* TaVO<sub>5</sub> (#63): derived from HSE06, and from the study of self-trapping (r2SCAN, with the carrier's self-interaction removed), with any spin-orbit correction computed energy gap, corrected for any spin-orbit coupling, minus the depth of the self-trapped electron state below the CBM 2.51 eV